First-principles data

NbTa5IrPt (Pmm2) by vdW-DF-cx -> density of states within about 0.2 eV of the Fermi level 0.714 states/eV per atom
CoNiGeSi (Pmm2), (010) in-plane biaxial strain of +2.4% by WC -> density of states within about 0.2 eV of the Fermi level 0.596 states/eV per atom, mean Fermi velocity 2.811 10⁵ m/s
NbWO4 (I-4m2) by BLYP -> density of states within about 0.2 eV of the Fermi level 0.250 states/eV per atom
Nb3MoN4 (Pm-3m) by revPBE (remark: doubtful) -> density of states within about 0.2 eV of the Fermi level 0.530 states/eV per atom
AlBNSb (Pmm2) by PBE+D3(BJ) -> density of states within about 0.2 eV of the Fermi level 0.244 states/eV per atom, mean Fermi velocity 7.276 10⁵ m/s
PtNiCu2Al4 (Pmmm), -3% biaxial strain in the (001) plane by PBE -> density of states within about 0.2 eV of the Fermi level 0.270 states/eV per atom, energy relative to the unstrained cell 9.561 meV/atom, mean in-plane stress, positive in tension -2.579 GPa
HfZrCN (R3m), (0001) in-plane biaxial strain of +1.5% by PBE -> density of states within about 0.2 eV of the Fermi level 0.237 states/eV per atom, mean Fermi velocity 8.580 10⁵ m/s
cubic tantalum carbide, +2.25% biaxial strain in (110), no Poisson relaxation by LDA -> density of states within about 0.2 eV of the Fermi level 0.329 states/eV per atom, mean Fermi velocity 9.122 10⁵ m/s
W2TaN3 (P-6m2) by PBE -> density of states within about 0.2 eV of the Fermi level 0.467 states/eV per atom, Drude plasma energy (mean over directions) 5.835 eV, Drude plasma energy (in the basal plane) 6.226 eV, resistivity times mean free path, ρλ (mean over directions) 8.243 10⁻¹⁶ Ω m², resistivity times mean free path, ρλ (in the basal plane) 7.265 10⁻¹⁶ Ω m², resistivity times mean free path, ρλ (along c) 11.28 10⁻¹⁶ Ω m²
Hf5CN4 (R-3m), (0001) in-plane biaxial strain of +0.75% by LDA -> density of states within about 0.2 eV of the Fermi level 0.275 states/eV per atom, energy relative to the unstrained cell 1.871 meV/atom, mean in-plane stress, positive in tension 4.004 GPa
Ag2Li3F5 (I4/mmm), 3 GPa by LDA (remark: doubtful) -> density of states within about 0.2 eV of the Fermi level 0.218 states/eV per atom
HfWO4 (P4/mmm) by AM05 -> density of states within about 0.2 eV of the Fermi level 0.708 states/eV per atom
MnP-type nickel monosilicide (Pnma) by LAK -> density of states within about 0.2 eV of the Fermi level 0.239 states/eV per atom
LiMnS2 (R-3m), (10-10) in-plane biaxial strain of -1.5% by PBE (remark: not the ground state) -> density of states within about 0.2 eV of the Fermi level 0.462 states/eV per atom, mean Fermi velocity 3.331 10⁵ m/s, spin polarisation near the Fermi level 76.69 %, largest spin moment on one atom 3.638 μB, energy relative to the unstrained cell 2.859 meV/atom, mean in-plane stress, positive in tension -1.578 GPa
HfNbAlC (P-3m1), +3% axial strain in the [0001] direction by TPSS -> density of states within about 0.2 eV of the Fermi level 0.345 states/eV per atom
Ni6InAs (P4/mmm), (100) in-plane biaxial strain of +1.2% by PBE (remark: doubtful) -> density of states within about 0.2 eV of the Fermi level 0.634 states/eV per atom
Nb3Ir (Pm-3n) by MS2 (remark: doubtful: the k-mesh, or the interpolation on it, may be too coarse) -> density of states within about 0.2 eV of the Fermi level 0.605 states/eV per atom
TiMoCSn (Pmm2), at 1.5 GPa by PBEsol -> density of states within about 0.2 eV of the Fermi level 1.066 states/eV per atom
Y3Ti3Al2C2 (P4mm), +4.5% biaxial strain in the (100) plane by PBE -> density of states within about 0.2 eV of the Fermi level 0.822 states/eV per atom, energy relative to the unstrained cell 42.40 meV/atom, mean in-plane stress, positive in tension 7.042 GPa
R8 Ge (R-3) by GFN1-xTB (tight binding) -> density of states within about 0.2 eV of the Fermi level 0.094 states/eV per atom
Nb3Se2Te4 (P3m1) by PBE -> density of states within about 0.2 eV of the Fermi level 0.683 states/eV per atom
FeCo4Ni3 (P3m1), shear strain of +3.6% between the [11-20] and [1-100] directions by PBEsol -> density of states within about 0.2 eV of the Fermi level 1.126 states/eV per atom, spin polarisation near the Fermi level -62.39 %, largest spin moment on one atom 2.190 μB, energy relative to the unstrained cell 3.680 meV/atom, shear stress 3.041 GPa
Ag2CuSn (P-6m2) by PBEsol+D3+SOC (remark: doubtful) -> density of states within about 0.2 eV of the Fermi level 0.339 states/eV per atom
ZrSn2O (Cmmm) by PBE -> density of states within about 0.2 eV of the Fermi level 0.378 states/eV per atom